Computed values

Within PET-OMat-S (machine-learned potential), a neutral Li interstitial in ilmenite-type LiTaO3 (R-3) (40-atom cell, from the pure elements) is found to have a formation energy of -1.31 eV.
Within PBE, a neutral Zr-on-Ti antisite defect (Zr(Ti)) (site 1 of 2) in ZrTi4N5 (No. 12) (30-atom cell, from the pure elements) (remark: doubtful: it includes the strain energy of another functional's geometry) is found to have a formation energy of 0.41 eV.
Within PET-MAD-S 1.6 (machine-learned potential), a neutral In-on-Ga antisite (site 2 of 2) in InAlGa2O6 (P1) (30-atom cell, from the pure elements) is found to have a formation energy of 0.90 eV.
A neutral missing As atom (v(As)) in B1 ScAs (32-atom cell, Sc-rich) was studied in r²SCAN, where its formation energy equals 0.23 eV.
A neutral missing Se atom (v(Se)) (site 4 of 4) in TaNb3Se8 (No. 10) (24-atom cell, from the pure elements) was studied in r²SCAN+D3(BJ), where its formation energy equals 2.96 eV.
A neutral Al-on-Sb antisite in InAlPSb (R3m) (28-atom cell, from the pure elements) was studied in PET-MAD-S 1.6 (machine-learned potential), where its formation energy equals 0.51 eV.
Within PBEsol, the neutral C interstitial (C(i)) in L12 TaIr3 (32-atom cell, Ir-rich) (remark: doubtful) is found to have a formation energy of 2.21 eV.
A neutral missing Co atom (v(Co)) in Fe2CoMn2 (No. 107) (25-atom cell, from the pure elements) was studied in PBEsol, where its formation energy equals 1.99 eV.